Simulation summary

CaMg2Au (Cmcm) was studied in PBEsol+SOC, where its plasma energy equals 4.1 eV, its root mean square Fermi speed equals 0.57 ×10⁶ m/s, its states of both spins at Fermi level equals 0.48 per eV per atom, its electron phonon coupling lambda equals 0.23, its transport electron phonon coupling equals 0.23 and its phonon energy below which half of the transport coupling lies equals 16 meV. Within r²SCAN, NiCu7 (Fm-3m) is found to have a plasma energy of 6.3 eV, a root mean square Fermi speed of 0.76 ×10⁶ m/s, a states of both spins at Fermi level of 0.30 per eV per atom, an electron phonon coupling lambda of 0.09, a transport electron phonon coupling of 0.10 and a phonon energy below which half of the transport coupling lies of 20 meV. Ni3B (Pnma) was studied in r²SCAN, where its plasma energy equals 3.6 eV, its root mean square Fermi speed equals 0.27 ×10⁶ m/s, its coupling weighted logarithmic mean phonon energy equals 23 meV, its coupling weighted root mean square phonon energy equals 31 meV, its lambda times mean square phonon energy equals 190 meV² and its phonon energy below which half of lambda lies equals 22 meV. Ti5Al2C3 MAX phase was studied in r²SCAN, where its plasma energy equals 3.5 eV, its root mean square Fermi speed equals 0.45 ×10⁶ m/s, its coupling weighted logarithmic mean phonon energy equals 36 meV, its coupling weighted root mean square phonon energy equals 44 meV, its lambda times mean square phonon energy equals 360 meV² and its phonon energy below which half of lambda lies equals 34 meV. ScAg4 (I4/m) was studied in r²SCAN, where its plasma energy equals 4.4 eV, its root mean square Fermi speed equals 0.59 ×10⁶ m/s, its states of both spins at Fermi level equals 0.38 per eV per atom, its electron phonon coupling lambda equals 0.16, its transport electron phonon coupling equals 0.17 and its phonon energy below which half of the transport coupling lies equals 13 meV. Within r²SCAN, FeAl6 (Cmcm) is found to have a plasma energy (a) of 1.8 eV, a plasma energy (b) of 4.1 eV and a plasma energy (c) of 3.4 eV. SrZnBi2 (I4/mmm) was studied in PBEsol+SOC, where its plasma energy equals 1.7 eV, its root mean square Fermi speed equals 0.35 ×10⁶ m/s, its states of both spins at Fermi level equals 0.26 per eV per atom, its electron phonon coupling lambda equals 0.40, its transport electron phonon coupling equals 0.42 and its phonon energy below which half of the transport coupling lies equals 6.9 meV. Within r²SCAN, LaGe5 (Immm) is found to have a plasma energy of 6.2 eV, a root mean square Fermi speed of 0.85 ×10⁶ m/s, a states of both spins at Fermi level of 0.43 per eV per atom, an electron phonon coupling lambda of 1.09, a transport electron phonon coupling of 1.26 and a phonon energy below which half of the transport coupling lies of 9.0 meV. TiW (Amm2) was studied in PBEsol+SOC, where its plasma energy equals 4.2 eV, its root mean square Fermi speed equals 0.30 ×10⁶ m/s, its states of both spins at Fermi level equals 1.15 per eV per atom, its electron phonon coupling lambda equals 0.60, its transport electron phonon coupling equals 0.58 and its phonon energy below which half of the transport coupling lies equals 20 meV. Within r²SCAN, C11b WSi2 is found to have a plasma energy of 2.7 eV, a root mean square Fermi speed of 0.77 ×10⁶ m/s, a states of both spins at Fermi level of 0.06 per eV per atom, an electron phonon coupling lambda of 0.08, a transport electron phonon coupling of 0.07 and a phonon energy below which half of the transport coupling lies of 32 meV. In experiments on it, the plasma energy is 1.8 eV (along c, optical). Sc3PtGa5 (P-62m) was studied in r²SCAN, where its plasma energy (a) equals 2.3 eV and its plasma energy (c) equals 3.1 eV. LaPt (Cmcm) was studied in PBEsol+SOC, where its plasma energy equals 5.0 eV, its root mean square Fermi speed equals 0.58 ×10⁶ m/s, its states of both spins at Fermi level equals 0.68 per eV per atom, its electron phonon coupling lambda equals 0.41, its transport electron phonon coupling equals 0.39 and its phonon energy below which half of the transport coupling lies equals 9.3 meV. Ta3W (P4/mmm) was studied in r²SCAN, where its plasma energy equals 8.2 eV, its root mean square Fermi speed equals 0.67 ×10⁶ m/s, its coupling weighted logarithmic mean phonon energy equals 14 meV, its coupling weighted root mean square phonon energy equals 16 meV, its lambda times mean square phonon energy equals 170 meV² and its phonon energy below which half of lambda lies equals 15 meV. Within r²SCAN, skutterudite NiP3 is found to have a plasma energy of 2.7 eV, a root mean square Fermi speed of 0.29 ×10⁶ m/s, a states of both spins at Fermi level of 0.50 per eV per atom, an electron phonon coupling lambda of 0.57, a transport electron phonon coupling of 0.56 and a phonon energy below which half of the transport coupling lies of 39 meV. SrAu4Cd2 (I4/mmm) was studied in r²SCAN, where its plasma energy (a) equals 5.5 eV and its plasma energy (c) equals 5.1 eV. Within r²SCAN, YRhGe2 (Immm) is found to have a plasma energy of 3.2 eV, a root mean square Fermi speed of 0.56 ×10⁶ m/s, a states of both spins at Fermi level of 0.24 per eV per atom, an electron phonon coupling lambda of 0.32, a transport electron phonon coupling of 0.33 and a phonon energy below which half of the transport coupling lies of 13 meV. YAu2 (I4/mmm) was studied in PBEsol+SOC, where its plasma energy (a) equals 4.8 eV and its plasma energy (c) equals 4.7 eV. ordered Mg0.75Zn0.25Zr3 (P4/mmm) was studied in r²SCAN, where its plasma energy equals 2.3 eV, its root mean square Fermi speed equals 0.24 ×10⁶ m/s, its coupling weighted logarithmic mean phonon energy equals 14 meV, its coupling weighted root mean square phonon energy equals 16 meV, its lambda times mean square phonon energy equals 140 meV² and its phonon energy below which half of lambda lies equals 14 meV. Ti8C5 (R-3m) was studied in r²SCAN, where its plasma energy equals 1.9 eV, its root mean square Fermi speed equals 0.24 ×10⁶ m/s, its coupling weighted logarithmic mean phonon energy equals 39 meV, its coupling weighted root mean square phonon energy equals 48 meV, its lambda times mean square phonon energy equals 400 meV² and its phonon energy below which half of lambda lies equals 36 meV. TaPt2 (Cmcm) was studied in r²SCAN, where its plasma energy equals 4.4 eV, its root mean square Fermi speed equals 0.58 ×10⁶ m/s, its states of both spins at Fermi level equals 0.35 per eV per atom, its electron phonon coupling lambda equals 0.41, its transport electron phonon coupling equals 0.38 and its phonon energy below which half of the transport coupling lies equals 11 meV. fluorite-type AuAl2 was studied in PBEsol+SOC, where its plasma energy equals 7.0 eV, its root mean square Fermi speed equals 1.05 ×10⁶ m/s, its states of both spins at Fermi level equals 0.31 per eV per atom, its electron phonon coupling lambda equals 0.33, its transport electron phonon coupling equals 0.30 and its phonon energy below which half of the transport coupling lies equals 28 meV. LuB2C2 (P4/mbm) was studied in r²SCAN, where its plasma energy (a) equals 5.3 eV and its plasma energy (c) equals 5.3 eV. CdI2-type TiTe2 was studied in r²SCAN, where its plasma energy equals 2.4 eV, its root mean square Fermi speed equals 0.40 ×10⁶ m/s, its coupling weighted logarithmic mean phonon energy equals 14 meV, its coupling weighted root mean square phonon energy equals 16 meV, its lambda times mean square phonon energy equals 76 meV² and its phonon energy below which half of lambda lies equals 15 meV. Within PBEsol+SOC, Cu2HfIn (Fm-3m) is found to have a plasma energy of 5.5 eV, a root mean square Fermi speed of 0.75 ×10⁶ m/s, a states of both spins at Fermi level of 0.32 per eV per atom, an electron phonon coupling lambda of 0.29, a transport electron phonon coupling of 0.33 and a phonon energy below which half of the transport coupling lies of 10 meV. CaPdIn2 (Cmcm) was studied in r²SCAN, where its plasma energy equals 4.9 eV, its root mean square Fermi speed equals 0.72 ×10⁶ m/s, its coupling weighted logarithmic mean phonon energy equals 11 meV, its coupling weighted root mean square phonon energy equals 13 meV, its lambda times mean square phonon energy equals 54 meV² and its phonon energy below which half of lambda lies equals 11 meV. Within GGA-PBEsol, TiMnCo2Ir2Ga2 (P-4m2) is found to have a plasma energy (carriers by spin, majority) of 2.2 eV, a states at Fermi level (carriers by spin, majority) of 0.17 per eV per atom, an electron phonon coupling lambda (carriers by spin, majority) of 0.21, a transport electron phonon coupling (carriers by spin, majority) of 0.21, a plasma energy (carriers by spin, minority) of 0.60 eV and a states at Fermi level (carriers by spin, minority) of 0.016 per eV per atom. Within PBEsol+SOC, Hf2ZrN2 (R-3m) is found to have a plasma energy of 2.9 eV, a root mean square Fermi speed of 0.39 ×10⁶ m/s, a states of both spins at Fermi level of 0.31 per eV per atom, an electron phonon coupling lambda of 0.35, a transport electron phonon coupling of 0.38 and a phonon energy below which half of the transport coupling lies of 20 meV. Ti5C4O (R-3m) was studied in r²SCAN, where its plasma energy (a) equals 3.5 eV and its plasma energy (c) equals 4.4 eV. Within r²SCAN, Mg2Rh4GaSn (P4/mmm) is found to have a plasma energy (a) of 4.5 eV and a plasma energy (c) of 4.5 eV. Within r²SCAN, NaCl-type YSb is found to have a plasma energy of 2.1 eV, a root mean square Fermi speed of 0.69 ×10⁶ m/s, a states of both spins at Fermi level of 0.11 per eV per atom, an electron phonon coupling lambda of 0.09, a transport electron phonon coupling of 0.09 and a phonon energy below which half of the transport coupling lies of 20 meV. CaYPt2 (P4/mmm) was studied in PBEsol+SOC, where its plasma energy equals 5.8 eV, its root mean square Fermi speed equals 0.79 ×10⁶ m/s, its coupling weighted logarithmic mean phonon energy equals 8.9 meV, its coupling weighted root mean square phonon energy equals 12 meV, its lambda times mean square phonon energy equals 35 meV² and its phonon energy below which half of lambda lies equals 7.9 meV. Ir2ZnAl (P4/mmm) was studied in PBEsol+SOC, where its plasma energy equals 6.2 eV, its root mean square Fermi speed equals 0.87 ×10⁶ m/s, its coupling weighted logarithmic mean phonon energy equals 15 meV, its coupling weighted root mean square phonon energy equals 20 meV, its lambda times mean square phonon energy equals 58 meV² and its phonon energy below which half of lambda lies equals 14 meV.